Calculated properties

Formula, Symmetry, Method, Result
monoclinic NaSbO₂, "C2/c, monoclinic", r²SCAN+SOC, spin splitting ΔEVB 0.00 meV; valence-band linear Rashba/Dresselhaus spin-splitting coefficient 0.00 eV Å; spin splitting of the conduction band 0.00 meV; CB spin-splitting coefficient α 0.00 eV Å
wurtz-stannite CdAg₂GeS₄, -, r²SCAN+SOC, spin splitting ΔEVB 1 meV; valence-band linear Rashba/Dresselhaus spin-splitting coefficient 0.05 eV Å; spin splitting of the conduction band 0.00 meV; CB spin-splitting coefficient α 0.06 eV Å
monoclinic AcY₂Li₃S₆, "C2/m, monoclinic", r²SCAN+SOC, spin splitting ΔEVB 0.00 meV; valence-band linear Rashba/Dresselhaus spin-splitting coefficient 0.00 eV Å; spin splitting of the conduction band 0.00 meV; CB spin-splitting coefficient α 0.00 eV Å
C9H15NO8, P21, r²SCAN+SOC, spin splitting ΔEVB 0.00 meV; spin splitting of the conduction band 0.00 meV
alpha-Zn₃P₂O₈, "C2/c, monoclinic", r²SCAN+SOC, spin splitting ΔEVB 0.00 meV; valence-band linear Rashba/Dresselhaus spin-splitting coefficient 0.00 eV Å; spin splitting of the conduction band 0.00 meV; CB spin-splitting coefficient α 0.00 eV Å
monoclinic BePH, "C2/m, monoclinic", r²SCAN+SOC, spin splitting ΔEVB 0.00 meV; valence-band linear Rashba/Dresselhaus spin-splitting coefficient 0.00 eV Å; spin splitting of the conduction band 0.00 meV; CB spin-splitting coefficient α 0.00 eV Å
monoclinic SnPb₂F₈, "C2/m, monoclinic", r²SCAN+SOC, spin splitting ΔEVB 0.00 meV; valence-band linear Rashba/Dresselhaus spin-splitting coefficient 0.00 eV Å; spin splitting of the conduction band 0.00 meV; CB spin-splitting coefficient α 0.00 eV Å
BaInSb, P3m1, r²SCAN+SOC, spin splitting ΔEVB 120 meV; spin splitting of the conduction band 6 meV
cubic TiFeTe, "F4̄3m, cubic", r²SCAN+SOC, spin splitting ΔEVB 0.00 meV; spin splitting of the conduction band 0.00 meV
monoclinic ThAu₂K₂Te₄, "C2/m, monoclinic", r²SCAN+SOC, spin splitting ΔEVB 0.00 meV; valence-band linear Rashba/Dresselhaus spin-splitting coefficient 0.00 eV Å; spin splitting of the conduction band 0.00 meV; CB spin-splitting coefficient α 0.00 eV Å
triclinic AuS₂Br₂, "P1̄, triclinic", r²SCAN+SOC, spin splitting ΔEVB 0.00 meV; valence-band linear Rashba/Dresselhaus spin-splitting coefficient 0.00 eV Å; spin splitting of the conduction band 0.00 meV; CB spin-splitting coefficient α 0.00 eV Å
monoclinic Al₂O₃, "C2/m, monoclinic", r²SCAN+SOC, spin splitting ΔEVB 0.00 meV; valence-band linear Rashba/Dresselhaus spin-splitting coefficient 0.00 eV Å; spin splitting of the conduction band 0.00 meV; CB spin-splitting coefficient α 0.00 eV Å
trigonal SnPaGaO₆, "P3̄1c, trigonal", r²SCAN+SOC, spin splitting ΔEVB 0.00 meV; valence-band linear Rashba/Dresselhaus spin-splitting coefficient 0.00 eV Å; spin splitting of the conduction band 0.00 meV; CB spin-splitting coefficient α 0.00 eV Å
monoclinic C₁₈H₁₅NO₅, "Cc, monoclinic", r²SCAN+SOC, spin splitting ΔEVB 0.00 meV; spin splitting of the conduction band 0.00 meV
triclinic C₅H₆N₁₀O, "P1̄, triclinic", r²SCAN+SOC, spin splitting ΔEVB 0.00 meV; valence-band linear Rashba/Dresselhaus spin-splitting coefficient 0.00 eV Å; spin splitting of the conduction band 0.00 meV; CB spin-splitting coefficient α 0.00 eV Å
orthorhombic WNbSr₂N₅, "Cmc2₁, orthorhombic", r²SCAN+SOC, spin splitting ΔEVB 7 meV; spin splitting of the conduction band 17 meV
triclinic C₁₅H₉NO₄S, "P1̄, triclinic", r²SCAN+SOC, spin splitting ΔEVB 0.00 meV; valence-band linear Rashba/Dresselhaus spin-splitting coefficient 0.00 eV Å; spin splitting of the conduction band 0.00 meV; CB spin-splitting coefficient α 0.00 eV Å
orthorhombic BaSi₂O₂N₂, "Pbcn, orthorhombic", r²SCAN+SOC, spin splitting ΔEVB 0.00 meV; valence-band linear Rashba/Dresselhaus spin-splitting coefficient 0.00 eV Å; spin splitting of the conduction band 0.00 meV; CB spin-splitting coefficient α 0.00 eV Å
triclinic K₂In₂B₂P₄O₁₈H₂, "P1̄, triclinic", r²SCAN+SOC, spin splitting ΔEVB 0.00 meV; valence-band linear Rashba/Dresselhaus spin-splitting coefficient 0.00 eV Å; spin splitting of the conduction band 0.00 meV; CB spin-splitting coefficient α 0.00 eV Å
triclinic C₁₀H₁₀O₂, "P1̄, triclinic", r²SCAN+SOC, spin splitting ΔEVB 0.00 meV; valence-band linear Rashba/Dresselhaus spin-splitting coefficient 0.00 eV Å; spin splitting of the conduction band 0.00 meV; CB spin-splitting coefficient α 0.00 eV Å
C14H14N6O, Cc, r²SCAN+SOC, spin splitting ΔEVB 0.00 meV; spin splitting of the conduction band 0.00 meV
SrCaHgP2, Cmc21, r²SCAN+SOC, spin splitting ΔEVB 7 meV; valence-band linear Rashba/Dresselhaus spin-splitting coefficient 0.35 eV Å; spin splitting of the conduction band 0.00 meV; CB spin-splitting coefficient α 0.11 eV Å
orthorhombic MgTl₂RbF₅, "Immm, orthorhombic", r²SCAN+SOC, spin splitting ΔEVB 0.00 meV; valence-band linear Rashba/Dresselhaus spin-splitting coefficient 0.00 eV Å; spin splitting of the conduction band 0.00 meV; CB spin-splitting coefficient α 0.00 eV Å
Sillén-type BiBaO₂Br, "Cmcm, orthorhombic", r²SCAN+SOC, spin splitting ΔEVB 0.00 meV; valence-band linear Rashba/Dresselhaus spin-splitting coefficient 0.00 eV Å; spin splitting of the conduction band 0.00 meV; CB spin-splitting coefficient α 0.00 eV Å
tetragonal CH₃LaO₇S, "P4₃, tetragonal", r²SCAN+SOC, spin splitting ΔEVB 0.00 meV; spin splitting of the conduction band 6 meV
orthorhombic V₂ZnO₆, "Amm2, orthorhombic", r²SCAN+SOC, spin splitting ΔEVB 0.00 meV; spin splitting of the conduction band 0.00 meV
KMg4Bi3, P4/mmm, r²SCAN+SOC, spin splitting ΔEVB 0.00 meV; valence-band linear Rashba/Dresselhaus spin-splitting coefficient 0.00 eV Å; spin splitting of the conduction band 0.00 meV; CB spin-splitting coefficient α 0.00 eV Å
trigonal In₂Sc₂Rb₂O₇, "P3̄1m, trigonal", r²SCAN+SOC, spin splitting ΔEVB 0.00 meV; valence-band linear Rashba/Dresselhaus spin-splitting coefficient 0.00 eV Å; spin splitting of the conduction band 0.00 meV; CB spin-splitting coefficient α 0.00 eV Å
Na6CdSi2, C2/m, r²SCAN+SOC, spin splitting ΔEVB 0.00 meV; valence-band linear Rashba/Dresselhaus spin-splitting coefficient 0.00 eV Å; spin splitting of the conduction band 0.00 meV; CB spin-splitting coefficient α 0.00 eV Å
rhombohedral Cs₃B₁₂H₁₂Cl, "R3̄m, rhombohedral", r²SCAN+SOC, spin splitting ΔEVB 0.00 meV; valence-band linear Rashba/Dresselhaus spin-splitting coefficient 0.00 eV Å; spin splitting of the conduction band 0.00 meV; CB spin-splitting coefficient α 0.00 eV Å
monoclinic Li₂TeO₃, "C2/c, monoclinic", r²SCAN+SOC, spin splitting ΔEVB 0.00 meV; valence-band linear Rashba/Dresselhaus spin-splitting coefficient 0.00 eV Å; spin splitting of the conduction band 0.00 meV; CB spin-splitting coefficient α 0.00 eV Å
triclinic C₆H₉Br₂IN₂, "P1̄, triclinic", r²SCAN+SOC, spin splitting ΔEVB 0.00 meV; valence-band linear Rashba/Dresselhaus spin-splitting coefficient 0.00 eV Å; spin splitting of the conduction band 0.00 meV; CB spin-splitting coefficient α 0.00 eV Å